[r2SCAN with HSE06 band edges] InAl3As4 [P-43m], interstitial As, in the growth that favours it most (remark: further charges may be stable): formation energy for EF in the middle of the band gap = 3.16 eV
[DFT (r2SCAN)] orthorhombic N2OSi2 [#36], migration of the C interstitial, doubly negative: migration energy barrier along the [0 0 1] direction = 2.24 eV, upper limit of the migration energy for three-dimensional diffusion = 2.81 eV
[r2SCAN+rVV10 with HSE06 band edges] C2H10N2O6P2Zn2 [#14], H vacancy, 4e (0.14, 0.58, 0.93), μi from equilibrium with the host's decomposition phases (remark: further charges may be stable): formation energy for EF in the middle of the band gap = 1.71 eV
[hybrid DFT (HSE06)] K2MoO3S(20-1) surface [#12], terminated by K over KOS, from the bulk band edges: ionization energy = 5.32 eV
[DFT (r2SCAN)] O7PbZr3(100) surface [#11], terminated by O over ZrO: height of occupied surface states above the valence-band maximum (VBM) = 0.22 eV, scalar surface stress ½ Tr f (positive if tensile) = 2.0 N/m
[DFT (r2SCAN)] BaSrAuO3 [C2/m], (20-1) surface, ending in half a plane of Ba over O: work function Φ = 2.93 eV
[hybrid DFT (HSE06)] CdCsO9P3 [#62], In substituting for Cd: (+/-) thermodynamic transition level above the valence band edge = 4.97 eV, (+/-) thermodynamic transition level below the conduction band edge = 1.46 eV
[hybrid DFT (HSE06)] RhSSn [#14], As substituting for S: acceptor ionization energy (0/-) = 0.00 eV, (0/-) thermodynamic transition level below the conduction band edge = 0.55 eV
[DFT (r2SCAN)] GaNi2O4(100) surface [#227], terminated by Ga over Ni2O4: work function Φ = 5.52 eV
[DFT (r2SCAN)] A15 PtV3(100) surface [#223], terminated by a half layer of V over V2Pt: μ_loc (topmost V atoms) = 0.00 μB
[r2SCAN with HSE06 band edges] arsenopyrite-type RuSSb, P substituting for S, in the growth environment that most promotes this defect: defect formation energy at the valence band maximum (q = 0) = 0.94 eV, defect formation energy at the valence band maximum (q = -1) = 0.99 eV
[DFT (r2SCAN)] F6GaRh(01-12) surface [#148], terminated by F over 2 F, from the bulk band edges: electron affinity = 6.78 eV